Within r2SCAN+rVV10 with HSE06 band edges, the R-3m CdCl<sub>2</sub>(0001)/Cm B<sub>4</sub>C(010) interface is found to have a valence band offset E<sub>v</sub>(film) − E<sub>v</sub>(substrate) of -2.76 eV and a conduction band offset E<sub>c</sub>(film) − E<sub>c</sub>(substrate) of -1.68 eV.